{"formula": "Ti₃FePd₂Al₃", "sg": "P6̄2m", "xc": "DFT (r2SCAN)", "permittivity at 633 nm (ε1)": 4.7, "permittivity at 633 nm (ε2)": 23}
{"formula": "CaAg2", "sg": "Cmcm", "xc": "DFT (r2SCAN)", "permittivity at 633 nm (ε1)": -13, "permittivity at 633 nm (ε2)": 7.7}
{"formula": "LaAg₈Al₄", "sg": "I4/mmm", "xc": "DFT (r2SCAN)", "permittivity at 633 nm (ε1)": -9.9, "permittivity at 633 nm (ε2)": 17}
{"formula": "SrRuRhP₂", "sg": "I4̄m2", "xc": "DFT (r2SCAN)", "permittivity at 633 nm (ε1)": 3.1, "permittivity at 633 nm (ε2)": 14}
{"formula": "PuTe₂", "sg": "P4/nmm", "xc": "r2SCAN+rVV10", "permittivity at 633 nm (ε1)": 1.7, "permittivity at 633 nm (ε2)": 5.7}
{"formula": "LaHfPt", "sg": "P4/nmm", "xc": "DFT (r2SCAN)", "permittivity at 633 nm (ε1)": 1.6, "permittivity at 633 nm (ε2)": 19}
{"formula": "Y₂Pd₃PtAl₂", "sg": "P3m1", "xc": "DFT (r2SCAN)", "permittivity at 633 nm (ε1)": -7.1, "permittivity at 633 nm (ε2)": 8.6}
{"formula": "Ca₃Au₃Ga₂", "sg": "Cmcm", "xc": "DFT (r2SCAN)", "permittivity at 633 nm (ε1)": -8.2, "permittivity at 633 nm (ε2)": 16}
{"formula": "Rh₃Sb", "sg": "Pm3̄m", "xc": "DFT (r2SCAN)", "permittivity at 633 nm (ε1)": 3.0, "permittivity at 633 nm (ε2)": 55}
{"formula": "LaCdTl", "sg": "P6₃/mmc", "xc": "DFT (r2SCAN)", "permittivity at 633 nm (ε1)": -1.1, "permittivity at 633 nm (ε2)": 20}
{"formula": "CaMn2Ge2", "sg": "I4/mmm", "xc": "DFT (r2SCAN)", "permittivity at 633 nm (ε1)": 17, "permittivity at 633 nm (ε2)": 18}
{"formula": "HfVW", "sg": "Imma", "xc": "DFT (r2SCAN)", "permittivity at 633 nm (ε1)": 7.1, "permittivity at 633 nm (ε2)": 34}
{"formula": "La3Ga4Si4", "sg": "C2/m", "xc": "DFT (r2SCAN)", "permittivity at 633 nm (ε1)": -2.1, "permittivity at 633 nm (ε2)": 20}
{"formula": "MoNi₆Zn", "sg": "Pmm2", "xc": "DFT (r2SCAN)", "permittivity at 633 nm (ε1)": -10, "permittivity at 633 nm (ε2)": 37}
{"formula": "BaAg₂Al", "sg": "R3̄m", "xc": "DFT (r2SCAN)", "permittivity at 633 nm (ε1)": -9.9, "permittivity at 633 nm (ε2)": 8.2}
{"formula": "YCuZnIn", "sg": "F-43m", "xc": "DFT (r2SCAN)", "permittivity at 633 nm (ε1)": 0.69, "permittivity at 633 nm (ε2)": 34}